Relaxed structures from a DFT study of these cases:
- an O vacancy with added 2 H near the interface of amorphous ZrO2 on amorphous Al2O3
- an O vacancy near the interface of amorphous ZrO2 on amorphous Al2O3

They can include metastable forms and reference structures, such as a clean host or a free molecule. Learned potentials proposed many of the starting structures, and made any amorphous part.

A periodic cell (Al52H2O157Zr40, charge +2), relaxed in r2SCAN:
251
Lattice="11 0 0 0 11 0 0 0 23.5601" pbc="T T T"
O 0.685 4.499 0.13
Al 3.287 7.12 0.075
Zr 0.001 6.545 0.155
Zr 4.606 2.239 0.416
Zr 1.093 9.453 0.352
O 9.592 3.084 0.511
O 7.028 7.228 0.517
O 2.298 0.135 0.566
O 3.717 5.399 0.558
Zr 8.111 1.781 0.815
O 10.045 8.27 1.03
Zr 4.45 9.976 1.046
Zr 7.998 8.888 1.057
O 1.599 7.549 1.321
O 4.343 7.764 1.429
O 8.554 10.919 1.436
O 7.43 4.975 1.579
O 0.83 1.924 1.652
O 6.279 9.792 1.773
Zr 5.352 5.778 1.863
O 4.332 1.053 1.991
O 4.991 3.657 2.006
Zr 10.991 3.783 2.136
O 10.197 5.842 2.107
O 0.723 9.824 2.366
O 6.963 1.617 2.617
O 3.306 9.849 2.733
Zr 2.056 0.579 2.75
O 1.627 4.306 3.029
Zr 10.635 8.073 3.014
O 8.489 8.927 3.117
Zr 2.96 7.913 3.264
Zr 8.312 5.342 3.363
O 3.936 6.137 3.377
O 6.651 6.686 3.389
Zr 7.416 10.766 3.417
Zr 5.176 2.367 3.579
O 9.493 3.584 3.565
O 1.22 7.054 3.962
O 3.295 1.566 4.114
O 9.043 0.716 4.228
O 6.958 3.934 4.215
O 9.406 6.962 4.383
O 0.956 0.747 4.452
O 6.056 9.58 4.479
Zr 2.672 4.948 4.559
O 4.411 3.889 4.701
Zr 7.468 7.936 4.878
O 10.918 8.985 4.928
Zr 8.35 2.506 5.013
O 6.458 1.481 5.203
O 3.425 8.365 5.209
Zr 10.398 10.823 5.521
O 1.783 3.379 5.62
O 7.556 5.992 5.727
O 8.494 9.627 5.686
Zr 2.334 1.412 5.943
Zr 5.854 4.763 5.95
Zr 10.985 7.13 5.952
O 1.638 5.881 6.14
Zr 4.783 9.469 6.145
O 4.146 0.435 6.345
O 10.042 1.973 6.29
O 10.206 5.19 6.288
O 4.206 5.927 6.422
O 7.715 3.468 6.723
O 6.501 8.326 6.68
O 1.289 10.868 6.751
O 4.882 3.307 7.194
Zr 0.737 4.124 7.187
Zr 5.786 1.472 7.417
O 1.109 8.088 7.406
Zr 8.502 5.245 7.54
Zr 2.912 6.922 7.59
Zr 7.818 9.691 7.595
O 9.929 10.447 7.616
O 7.799 0.806 7.679
O 9.437 7.318 7.699
O 1.595 2.336 7.92
O 6.454 5.363 7.965
O 3.766 8.764 8.011
O 5.834 10.384 7.956
Zr 9.571 1.615 8.252
O 10.01 3.757 8.437
Zr 0.787 9.881 8.409
O 1.532 5.478 8.535
O 4.078 1.112 8.955
Zr 5.12 4.309 8.995
O 6.223 2.523 9.221
O 4.028 6.123 9.346
O 0.012 0.749 9.534
O 8.321 9.139 9.548
Zr 4.319 10.155 9.503
O 8.6 5.623 9.612
O 2.22 10.527 9.734
Zr 2.217 1.799 9.793
O 3.264 3.676 9.81
Zr 9.574 7.442 9.763
O 0.08 8.754 10.046
O 8.959 2.169 10.147
O 5.796 8.466 10.326
O 2.258 7.447 10.353
Zr 2.095 5.3 10.453
O 0.873 3.622 10.614
Zr 9.65 4.052 10.602
O 5.847 0.022 10.719
Zr 5.541 1.987 11.049
O 10.748 6.035 11.031
Zr 4.246 7.37 10.982
O 5.648 4.226 11.06
Zr 7.222 9.661 11.22
O 3.612 9.251 11.411
Zr 10.169 0.878 11.466
O 3.654 1.628 11.472
Zr 1.53 9.006 11.614
O 1.258 1.368 11.795
O 8.892 8.102 11.871
O 8.22 0.332 11.951
O 8.369 4.464 12.16
O 3.355 5.947 12.171
H 6.683 6.557 12.214
H 9.577 8.786 12.155
O 10.204 2.752 12.274
Al 6.681 4.787 12.289
O 10.827 10.01 12.347
Al 0.919 3.139 12.374
Al 10.869 6.254 12.821
Al 2.723 1.191 12.935
O 6.439 2.167 12.881
O 1.181 7.467 13.002
O 0.812 4.788 13.139
O 6.976 9.041 13.171
Al 7.798 7.389 13.297
O 2.066 10.444 13.405
Al 8.098 1.374 13.501
O 2.23 2.856 13.563
O 9.245 6.283 13.709
O 4.229 0.621 13.824
O 9.818 0.769 13.839
Al 2.818 6.578 13.797
O 6.704 4.706 14.03
O 3.594 8.194 14.088
Al 0.289 10.677 14.092
Al 8.496 4.563 14.201
Al 5.591 1.562 14.37
Al 3.567 10 14.431
O 8.63 2.822 14.466
O 4.465 5.914 14.601
O 7.002 0.489 14.653
Al 1.558 4.066 14.842
Al 6.85 9.739 14.834
O 6.858 7.293 14.919
O 0.836 1.182 15.101
Al 10.215 2.123 15.095
O 2.015 5.807 15.234
Al 4.944 7.572 15.185
Al 5.463 4.666 15.287
O 10.818 3.866 15.418
O 5.197 9.477 15.415
O 10.787 9.629 15.408
O 5.231 2.886 15.493
O 8.215 9.204 15.819
O 3.014 10.734 15.95
O 8.445 5.207 15.985
Al 2.173 1.299 16.246
O 2.373 3.159 16.176
Al 8.202 7.353 16.178
O 9.967 7.097 16.422
O 9.609 1.223 16.498
Al 10.24 5.191 16.616
Al 9.317 10.424 16.563
Al 0.06 8.461 16.71
O 4.336 7.371 16.838
O 5.865 4.902 17.049
Al 2.264 6.24 16.991
Al 4.323 10.313 17.176
O 5.249 0.77 17.256
Al 5.481 2.439 17.271
O 1.633 7.912 17.336
O 7.228 2.84 17.506
Al 7.647 4.63 17.508
O 0.718 5.492 17.523
O 7.332 7.189 17.711
Al 8.478 1.646 17.754
O 10.341 9.7 17.828
O 8.002 10.963 17.816
O 2.467 1.518 17.947
Al 2.531 3.365 17.968
Al 5.589 7.65 18.029
O 9.576 4.354 18.104
O 3.192 5.168 18.063
O 5.537 9.385 18.203
O 2.974 10.065 18.405
O 4.399 3.152 18.563
Al 4.9 4.973 18.629
Al 2.129 8.648 18.882
Al 6.915 10.203 18.934
O 1.151 3.536 19.129
Al 0.138 5.036 19.214
O 7.596 5.098 19.242
O 9.086 2.051 19.326
O 5.293 6.583 19.37
Al 10.675 10.371 19.439
Al 2.652 0.493 19.466
Al 7.989 6.929 19.48
O 9.722 6.83 19.658
O 7.652 8.81 19.733
O 0.828 0.629 19.756
Al 8.795 3.827 19.783
O 0.669 8.975 19.839
O 1.112 6.228 20.164
O 3.038 7.906 20.167
O 6.666 0.418 20.271
Al 0.965 2.308 20.391
O 5.32 4.419 20.442
O 2.72 1.997 20.476
Al 3.949 3.207 20.587
Al 10.992 7.539 20.597
O 9.413 10.775 20.574
Al 8.228 1.273 20.726
O 10.243 4.227 20.732
O 3.712 10.624 20.776
Al 2.67 6.302 21.012
O 7.824 3.044 21.082
Al 5.675 6.063 21.187
O 7.243 6.916 21.205
Al 5.244 0.273 21.45
O 2.959 4.522 21.354
Al 7.209 8.656 21.433
Al 3.932 8.87 21.391
O 5.035 2.213 21.604
O 5.632 9.35 21.705
Al 6.349 3.448 21.853
O 4.295 6.946 21.952
O 0.405 2.396 22.095
O 0.043 8.063 22.301
Al 9.484 10.606 22.324
O 8.413 0.985 22.499
Al 10.304 3.84 22.54
O 6.312 5.05 22.614
O 8.363 9.269 22.608
O 1.924 6.352 22.674
O 9.371 5.494 22.934
Al 2.456 4.537 23.121
O 3.074 8.909 23.051
O 0.02 10.947 23.074
O 5.077 0.338 23.231
O 2.723 2.764 23.439
Al 1.236 1.518 23.477
O 6.554 2.69 23.517
Al 7.7 5.7 23.495

A periodic cell (Al52H2O157Zr40, charge +2), relaxed in r2SCAN:
251
Lattice="11 0 0 0 11 0 0 0 23.5601" pbc="T T T"
O 0.695 4.504 0.122
Zr 0.002 6.55 0.142
Al 3.296 7.122 0.075
Zr 1.104 9.464 0.338
Zr 4.609 2.229 0.425
O 9.601 3.083 0.513
O 3.725 5.396 0.549
O 7.04 7.239 0.48
O 2.304 0.142 0.557
Zr 8.121 1.774 0.819
O 10.036 8.278 0.99
Zr 7.985 8.907 1.045
Zr 4.45 9.979 1.057
O 1.602 7.559 1.306
O 4.347 7.756 1.436
O 8.576 10.921 1.418
O 7.427 4.969 1.56
O 0.84 1.934 1.651
O 6.282 9.806 1.768
Zr 5.349 5.76 1.872
O 4.328 1.034 1.992
O 4.986 3.639 2.02
Zr 0.004 3.8 2.146
O 10.194 5.844 2.075
O 0.693 9.85 2.33
O 6.952 1.591 2.593
O 3.276 9.832 2.723
Zr 2.05 0.585 2.759
O 1.635 4.314 3.041
Zr 10.592 8.126 2.972
O 8.495 8.928 3.096
Zr 2.959 7.885 3.247
Zr 8.306 5.339 3.346
O 3.936 6.101 3.375
O 6.66 6.685 3.362
Zr 7.428 10.763 3.456
Zr 5.188 2.329 3.586
O 9.523 3.613 3.597
O 1.174 7.082 3.932
O 3.279 1.585 4.107
O 9.06 0.743 4.209
O 6.972 3.932 4.216
O 9.403 6.952 4.362
O 6.039 9.549 4.441
O 0.974 0.736 4.476
Zr 2.73 4.872 4.585
O 4.447 3.832 4.746
Zr 7.459 7.922 4.871
O 10.893 9.027 4.876
Zr 8.355 2.522 5.035
O 6.488 1.454 5.17
O 3.394 8.323 5.176
Zr 10.383 10.847 5.526
O 1.762 3.345 5.633
O 7.519 5.998 5.75
O 8.441 9.654 5.658
Zr 0.098 7.145 5.805
Zr 2.349 1.383 5.977
Zr 5.865 4.72 6.013
O 1.679 5.849 6.095
Zr 4.777 9.412 6.119
O 4.189 0.384 6.241
O 10.041 1.988 6.303
O 4.209 5.887 6.423
O 10.205 5.393 6.452
O 6.459 8.281 6.637
O 7.74 3.504 6.731
O 1.312 10.845 6.782
O 4.895 3.227 7.236
Zr 0.699 4.12 7.193
Zr 5.77 1.362 7.404
O 1.032 8.032 7.394
Zr 8.45 5.332 7.598
Zr 2.907 6.865 7.607
Zr 7.847 9.556 7.622
O 9.922 10.439 7.567
O 7.778 0.775 7.655
O 1.55 2.343 7.934
O 8.956 7.552 7.88
O 5.82 10.304 7.944
O 6.403 5.279 8.041
O 3.734 8.711 7.982
Zr 9.51 1.612 8.265
O 9.99 3.751 8.434
Zr 0.714 9.842 8.419
O 1.554 5.434 8.513
O 3.914 0.987 8.77
Zr 5.098 4.16 9.077
O 6.125 2.331 9.291
O 4.037 6.041 9.363
Zr 4.264 10.108 9.469
O 10.928 0.728 9.551
O 8.603 5.595 9.641
O 8.441 9.503 9.654
Zr 2.253 1.783 9.759
O 2.149 10.45 9.786
O 3.217 3.655 9.852
Zr 9.429 7.515 9.925
O 0.059 8.716 10.052
O 8.904 2.217 10.157
O 2.276 7.442 10.29
O 5.842 8.408 10.29
Zr 2.075 5.333 10.457
O 0.815 3.694 10.602
Zr 9.669 4.083 10.592
O 5.782 10.92 10.649
Zr 4.279 7.343 10.955
O 5.747 4.067 11.108
O 10.722 6.085 11.059
Zr 5.828 1.824 11.204
Zr 7.231 9.629 11.228
O 3.861 1.59 11.436
O 3.63 9.205 11.406
Zr 10.095 0.904 11.476
O 8.399 7.815 11.623
Zr 1.518 9.043 11.555
O 1.344 1.441 11.714
O 7.957 0.588 11.982
O 8.367 4.524 12.199
Al 6.684 4.963 12.21
O 3.355 5.959 12.173
O 10.23 2.749 12.299
Al 0.946 3.155 12.339
H 6.372 6.597 12.272
O 10.86 10.141 12.29
Al 10.88 6.293 12.83
Al 2.82 1.237 12.864
O 1.2 7.493 12.998
O 0.817 4.808 13.134
O 7.09 9.125 13.241
O 6.353 2.218 13.268
Al 7.796 7.448 13.26
O 2.076 10.479 13.339
O 2.271 2.882 13.527
H 6.44 3.154 13.598
Al 8.053 1.345 13.652
O 9.248 6.365 13.72
Al 2.797 6.612 13.782
O 4.237 0.609 13.88
O 9.758 0.746 13.858
O 6.669 4.661 13.978
Al 0.291 10.698 14.043
O 3.577 8.213 14.114
Al 8.51 4.599 14.154
Al 3.503 10 14.387
O 8.626 2.855 14.487
O 4.458 5.96 14.625
O 7.043 0.438 14.816
Al 1.57 4.072 14.808
Al 5.475 1.337 14.897
O 6.849 7.313 14.908
Al 6.891 9.685 14.905
O 0.827 1.207 15.045
Al 10.223 2.146 15.07
O 2.015 5.812 15.23
Al 4.929 7.605 15.2
Al 5.462 4.735 15.301
O 10.821 3.889 15.393
O 5.197 9.496 15.428
O 10.806 9.652 15.383
O 5.201 3 15.528
O 8.253 9.168 15.885
O 2.932 10.676 15.928
O 8.428 5.238 15.958
Al 2.149 1.284 16.217
O 2.342 3.147 16.164
Al 8.23 7.321 16.161
O 10.002 7.087 16.412
O 9.645 1.251 16.496
Al 9.341 10.445 16.542
Al 10.248 5.192 16.596
O 5.169 0.875 16.749
Al 0.073 8.475 16.681
O 4.386 7.445 16.874
Al 2.233 6.226 16.984
O 5.886 4.929 17.072
Al 4.331 10.293 17.074
Al 5.47 2.532 17.262
O 1.645 7.912 17.321
O 7.222 2.835 17.518
Al 7.667 4.64 17.508
O 0.711 5.478 17.53
O 7.365 7.198 17.713
O 8.015 0.005 17.807
Al 8.52 1.681 17.751
O 10.361 9.719 17.809
O 2.506 1.5 17.919
Al 2.529 3.354 17.948
O 3.205 5.166 18.034
Al 5.645 7.729 18.046
O 9.551 4.338 18.063
O 5.608 9.502 18.156
O 3.045 10.067 18.386
O 4.404 3.141 18.562
Al 4.907 5.024 18.631
Al 2.169 8.655 18.854
Al 7.008 10.204 18.962
O 1.153 3.528 19.112
Al 0.149 5.043 19.221
O 7.611 5.102 19.247
O 9.114 2.065 19.331
O 5.323 6.634 19.369
Al 10.694 10.372 19.425
Al 2.667 0.489 19.456
Al 8.018 6.916 19.478
O 9.756 6.812 19.64
O 0.847 0.631 19.737
O 7.681 8.792 19.738
Al 8.804 3.835 19.784
O 0.699 8.978 19.808
O 1.141 6.229 20.152
O 3.054 7.914 20.16
O 6.68 0.438 20.252
Al 0.976 2.308 20.385
O 5.309 4.447 20.414
O 2.732 2.002 20.453
Al 3.953 3.219 20.583
Al 0.023 7.544 20.576
O 9.421 10.775 20.553
Al 8.245 1.289 20.723
O 10.256 4.233 20.721
O 3.719 10.631 20.769
Al 2.688 6.31 21.015
O 7.826 3.052 21.073
Al 5.69 6.071 21.181
O 7.27 6.905 21.204
Al 5.254 0.277 21.443
O 2.961 4.525 21.35
Al 7.223 8.64 21.442
Al 3.944 8.875 21.389
O 5.047 2.22 21.584
O 5.649 9.354 21.669
Al 6.358 3.443 21.861
O 4.308 6.95 21.948
O 0.415 2.402 22.086
O 0.056 8.068 22.276
Al 9.495 10.612 22.312
O 8.431 0.996 22.486
Al 10.312 3.842 22.544
O 6.317 5.048 22.598
O 8.369 9.284 22.595
O 1.935 6.358 22.669
O 9.377 5.489 22.918
O 3.096 8.912 23.047
O 0.035 10.955 23.047
Al 2.463 4.538 23.118
O 5.076 0.333 23.221
O 2.735 2.765 23.43
Al 1.243 1.525 23.477
O 6.554 2.681 23.513
Al 7.705 5.703 23.483

A periodic cell (Al52H2O157Zr40, charge +4), relaxed in r2SCAN:
251
Lattice="11 0 0 0 11 0 0 0 23.5601" pbc="T T T"
O 0.653 4.517 0.138
Al 3.229 7.148 0.119
Zr 10.958 6.562 0.152
Zr 4.58 2.251 0.421
Zr 1.065 9.473 0.379
O 9.569 3.092 0.525
O 6.989 7.254 0.513
O 2.276 0.148 0.6
O 3.669 5.429 0.588
Zr 8.1 1.775 0.841
O 10.024 8.289 1.039
Zr 7.975 8.909 1.079
Zr 4.428 9.997 1.086
O 1.573 7.559 1.334
O 8.54 10.911 1.434
O 4.307 7.791 1.462
O 7.388 4.995 1.576
O 0.804 1.93 1.666
O 6.257 9.812 1.813
Zr 5.316 5.807 1.87
O 4.316 1.073 2.004
O 4.964 3.667 1.993
Zr 10.963 3.788 2.126
O 10.158 5.852 2.103
O 0.715 9.818 2.4
O 6.963 1.61 2.645
Zr 2.039 0.597 2.778
O 3.297 9.872 2.79
O 1.604 4.3 3.027
Zr 10.61 8.061 3.01
O 8.466 8.914 3.143
Zr 2.928 7.934 3.298
Zr 8.272 5.32 3.356
O 3.905 6.165 3.405
O 6.616 6.681 3.398
Zr 7.377 10.748 3.472
Zr 5.17 2.394 3.558
O 9.467 3.578 3.556
O 1.192 7.019 3.967
O 3.31 1.567 4.147
O 9.069 0.672 4.185
O 6.905 3.866 4.184
O 9.389 6.932 4.377
O 0.954 0.756 4.482
Zr 2.609 4.972 4.549
O 6.014 9.512 4.497
O 4.374 3.934 4.664
Zr 7.456 7.897 4.883
Zr 8.355 2.451 4.958
O 10.895 8.953 4.952
O 6.499 1.367 5.187
O 3.372 8.312 5.279
Zr 10.394 10.807 5.534
O 1.773 3.391 5.635
O 7.545 5.897 5.652
O 8.426 9.666 5.703
Zr 5.833 4.713 5.914
Zr 10.933 7.106 5.923
Zr 2.358 1.411 5.959
O 1.642 5.93 6.194
Zr 4.773 9.424 6.159
O 9.991 1.872 6.288
O 10.238 5.15 6.284
O 4.151 0.399 6.405
O 4.198 5.839 6.617
O 7.692 3.39 6.676
O 6.482 8.239 6.684
O 1.341 10.807 6.73
O 4.885 3.217 7.11
Zr 0.773 4.111 7.227
Zr 5.862 1.407 7.353
O 9.25 7.363 7.401
Zr 8.491 5.183 7.464
Zr 7.862 9.532 7.614
Zr 2.886 6.9 7.67
O 0.771 7.96 7.724
O 9.975 10.372 7.652
O 7.817 0.663 7.795
O 1.666 2.303 7.923
O 6.491 5.316 7.958
O 3.636 8.788 8.028
O 5.849 10.293 7.956
Zr 9.565 1.546 8.262
O 10.029 3.673 8.382
Zr 0.889 9.96 8.452
O 1.472 5.496 8.603
Zr 5.067 4.291 8.877
O 4.239 1.134 9.098
O 6.303 2.539 9.076
Zr 10.07 7.419 9.32
O 4.044 6.113 9.386
O 0.079 0.756 9.532
O 8.852 5.709 9.46
Zr 4.382 10.105 9.524
O 8.509 8.863 9.648
Zr 2.258 1.821 9.844
O 3.243 3.69 9.778
O 2.324 10.584 9.796
O 9.008 2.173 10.149
O 0.152 8.9 10.146
O 5.842 8.493 10.241
O 2.314 7.463 10.369
Zr 9.737 4.052 10.524
Zr 2.128 5.338 10.518
O 0.878 3.653 10.623
Zr 5.527 1.928 10.809
O 5.927 10.96 10.779
O 5.641 4.106 10.91
O 10.843 6.139 10.972
H 7.015 6.654 11.011
Zr 4.341 7.347 11.016
Zr 7.354 9.635 11.149
Zr 10.242 0.87 11.482
O 3.704 1.697 11.512
O 3.706 9.213 11.468
Zr 1.585 9.047 11.67
O 1.317 1.431 11.803
O 8.253 0.334 11.93
O 6.591 6.442 11.862
Al 6.752 4.505 12.14
O 8.473 4.468 12.059
O 3.373 5.963 12.214
O 10.228 2.735 12.3
Al 0.923 3.176 12.388
O 10.93 10.117 12.38
O 6.641 2.495 12.68
Al 10.884 6.324 12.76
Al 2.782 1.276 12.972
O 1.197 7.502 13.027
O 7.378 8.781 13.014
O 0.79 4.844 13.109
H 6.06 2.656 13.447
Al 7.492 6.977 13.402
O 2.123 10.505 13.409
Al 8.128 1.393 13.466
O 2.238 2.932 13.577
O 9.213 6.356 13.569
Al 2.796 6.61 13.815
O 4.235 0.71 13.917
O 9.803 0.778 13.883
O 6.839 4.995 13.89
Al 8.635 4.577 14.139
Al 0.317 10.713 14.099
O 3.501 8.217 14.181
Al 3.574 10.019 14.411
O 7 0.425 14.477
O 8.602 2.847 14.461
O 4.51 5.987 14.627
Al 6.996 9.608 14.636
Al 1.57 4.089 14.856
O 6.797 7.389 15.004
Al 5.467 1.133 15.064
O 0.854 1.227 15.091
Al 10.213 2.147 15.084
O 5.292 9.539 15.143
Al 5.577 4.753 15.198
Al 4.895 7.665 15.23
O 5.449 2.951 15.3
O 2.037 5.809 15.252
O 10.792 3.92 15.369
O 10.833 9.689 15.44
O 8.254 9.255 15.812
O 8.452 5.252 15.934
O 3.023 10.719 15.974
O 2.379 3.16 16.196
Al 8.224 7.451 16.21
Al 2.16 1.31 16.262
O 9.979 7.135 16.406
O 9.655 1.271 16.52
Al 10.238 5.239 16.602
Al 9.35 10.473 16.553
Al 0.074 8.501 16.72
O 5.207 0.958 16.83
O 4.377 7.531 16.891
O 5.872 4.826 17.017
Al 2.236 6.254 17.009
Al 5.541 2.702 17.184
Al 4.23 10.464 17.288
O 1.636 7.934 17.357
O 7.287 2.86 17.49
Al 7.704 4.65 17.489
O 0.703 5.514 17.52
O 7.331 7.25 17.717
O 8.006 0.023 17.813
Al 8.539 1.689 17.782
O 10.326 9.724 17.844
O 2.557 1.498 17.958
Al 2.577 3.37 17.983
O 9.557 4.382 18.075
O 3.209 5.209 18.06
Al 5.618 7.808 18.077
O 5.558 9.592 18.164
O 4.434 3.18 18.516
O 2.946 10.099 18.477
Al 4.913 5.045 18.644
Al 2.11 8.655 18.914
Al 6.988 10.255 18.986
O 1.156 3.552 19.091
Al 0.149 5.056 19.21
O 7.574 5.112 19.22
O 9.103 2.093 19.363
O 5.329 6.663 19.366
Al 2.607 0.527 19.546
Al 7.955 6.932 19.497
Al 10.661 10.398 19.456
O 9.692 6.844 19.66
O 7.589 8.805 19.75
O 0.794 0.683 19.758
Al 8.787 3.868 19.798
O 0.652 9.002 19.859
O 1.104 6.267 20.15
O 3.034 7.935 20.191
O 6.655 0.475 20.278
Al 0.918 2.373 20.4
O 5.268 4.477 20.429
O 2.689 2.061 20.481
Al 3.92 3.261 20.645
Al 10.96 7.558 20.601
O 9.373 10.782 20.57
O 10.266 4.234 20.717
Al 8.226 1.317 20.754
O 3.681 10.67 20.822
Al 2.643 6.338 21.044
O 7.819 3.093 21.102
Al 5.641 6.094 21.217
O 7.232 6.911 21.234
O 2.92 4.559 21.385
Al 3.905 8.897 21.433
Al 5.235 0.293 21.473
Al 7.18 8.651 21.47
O 5.02 2.251 21.62
O 5.611 9.376 21.694
Al 6.346 3.459 21.895
O 4.266 6.973 21.98
O 0.376 2.413 22.11
O 10.993 8.075 22.302
Al 9.463 10.612 22.331
O 8.41 1.006 22.508
Al 10.276 3.851 22.554
O 6.263 5.062 22.631
O 8.336 9.284 22.621
O 1.883 6.381 22.689
O 9.335 5.494 22.924
O 3.045 8.933 23.08
O 0.007 10.957 23.069
O 5.062 0.347 23.25
Al 2.422 4.56 23.15
O 2.698 2.781 23.446
Al 1.212 1.529 23.491
O 6.544 2.688 23.538
Al 7.664 5.725 23.492
